Calculated properties

Compound	Symmetry	Method	Result
C$_{10}$H$_7$ClN$_4$	P$\bar{1}$, No. 2	r²SCAN+rVV10	electric field gradient (EFG) V$_{zz}$ at chlorine nuclei 33.7 ×10²¹ V/m²; Cl quadrupolar asymmetry parameter η$_Q$ 0.14; magnitude of the Cl quadrupole coupling constant 66.5 MHz; highest-frequency Cl NQR line 33.3 MHz
NH$_4$(C$_2$HO$_4$)(C$_2$H$_2$O$_4$)·2H$_2$O	P$\bar{1}$, No. 2	r²SCAN+rVV10	electric field gradient (EFG) V$_{zz}$ at nitrogen nuclei 0.37 ×10²¹ V/m²; N quadrupolar asymmetry parameter η$_Q$ 0.68; magnitude of the N quadrupole coupling constant 0.181 MHz; highest-frequency N NQR line 0.166 MHz
Y2CuZn	P4/mmm	r²SCAN	electric field gradient (EFG) V$_{zz}$ at yttrium nuclei 0.08 ×10²¹ V/m²; Y quadrupolar asymmetry parameter η$_Q$ 0.00; electric field gradient (EFG) V$_{zz}$ at copper nuclei -0.14 ×10²¹ V/m²; Cu quadrupolar asymmetry parameter η$_Q$ 0.00; magnitude of the Cu quadrupole coupling constant 0.761 MHz; highest-frequency Cu NQR line 0.380 MHz
MgCdGe2O6	C2/c	r²SCAN	electric field gradient (EFG) V$_{zz}$ at magnesium nuclei -2.88 ×10²¹ V/m²; Mg quadrupolar asymmetry parameter η$_Q$ 0.08; magnitude of the Mg quadrupole coupling constant 13.9 MHz; highest-frequency Mg NQR line 4.15 MHz; electric field gradient (EFG) V$_{zz}$ at cadmium nuclei 5.61 ×10²¹ V/m²; Cd quadrupolar asymmetry parameter η$_Q$ 0.94
Sr$_4$SbAt$_5$	C2/m, No. 12	r²SCAN+rVV10	electric field gradient (EFG) V$_{zz}$ at antimony nuclei 1.59 ×10²¹ V/m²; Sb quadrupolar asymmetry parameter η$_Q$ 0.69; magnitude of the Sb quadrupole coupling constant 20.9 MHz; highest-frequency Sb NQR line 5.82 MHz
Sr$_2$Ag$_4$Sn$_3$Ge	P$\bar{4}$m2, No. 115	r²SCAN	electric field gradient (EFG) V$_{zz}$ at strontium nuclei 1.97 ×10²¹ V/m²; Sr quadrupolar asymmetry parameter η$_Q$ 0.18; magnitude of the Sr quadrupole coupling constant 14.5 MHz; highest-frequency Sr NQR line 2.42 MHz; electric field gradient (EFG) V$_{zz}$ at germanium nuclei -8.51 ×10²¹ V/m²; Ge quadrupolar asymmetry parameter η$_Q$ 0.00
KUO$_3$Br	Cmcm, No. 63	r²SCAN	electric field gradient (EFG) V$_{zz}$ at potassium nuclei -1.66 ×10²¹ V/m²; K quadrupolar asymmetry parameter η$_Q$ 0.98; magnitude of the K quadrupole coupling constant 2.42 MHz; highest-frequency K NQR line 1.39 MHz; electric field gradient (EFG) V$_{zz}$ at uranium nuclei 60.6 ×10²¹ V/m²; U quadrupolar asymmetry parameter η$_Q$ 0.89
FeAu$_2$ScO$_6$	C2/c, No. 15	r²SCAN+U	electric field gradient (EFG) V$_{zz}$ at iron nuclei -12.0 ×10²¹ V/m²; Fe quadrupolar asymmetry parameter η$_Q$ 0.68; electric field gradient (EFG) V$_{zz}$ at scandium nuclei 8.96 ×10²¹ V/m²; Sc quadrupolar asymmetry parameter η$_Q$ 0.15; magnitude of the Sc quadrupole coupling constant 47.7 MHz; highest-frequency Sc NQR line 10.2 MHz
RbNiCr$_2$O$_8$	P$\bar{3}$, No. 147	r²SCAN+U	electric field gradient (EFG) V$_{zz}$ at rubidium nuclei 1.87 ×10²¹ V/m²; Rb quadrupolar asymmetry parameter η$_Q$ 0.10; magnitude of the Rb quadrupole coupling constant 6.05 MHz; highest-frequency Rb NQR line 3.03 MHz; electric field gradient (EFG) V$_{zz}$ at nickel nuclei -4.82 ×10²¹ V/m²; Ni quadrupolar asymmetry parameter η$_Q$ 0.06
ScMg$_2$Au$_6$	C2/c, No. 15	r²SCAN	electric field gradient (EFG) V$_{zz}$ at scandium nuclei 1.08 ×10²¹ V/m²; Sc quadrupolar asymmetry parameter η$_Q$ 0.46; magnitude of the Sc quadrupole coupling constant 5.73 MHz; highest-frequency Sc NQR line 1.20 MHz; electric field gradient (EFG) V$_{zz}$ at magnesium nuclei -0.32 ×10²¹ V/m²; Mg quadrupolar asymmetry parameter η$_Q$ 0.91
NaMnAm$_3$Ti$_3$O$_{12}$	P1, No. 1	r²SCAN+U	electric field gradient (EFG) V$_{zz}$ at sodium nuclei -0.94 ×10²¹ V/m²; Na quadrupolar asymmetry parameter η$_Q$ 0.61; magnitude of the Na quadrupole coupling constant 2.36 MHz; highest-frequency Na NQR line 1.25 MHz; electric field gradient (EFG) V$_{zz}$ at manganese nuclei 0.94 ×10²¹ V/m²; Mn quadrupolar asymmetry parameter η$_Q$ 0.54
MgCo$_5$(P$_2$O$_7$)$_4$	P1, No. 1	r²SCAN+U	electric field gradient (EFG) V$_{zz}$ at magnesium nuclei 1.71 ×10²¹ V/m²; Mg quadrupolar asymmetry parameter η$_Q$ 0.81; magnitude of the Mg quadrupole coupling constant 8.21 MHz; highest-frequency Mg NQR line 2.24 MHz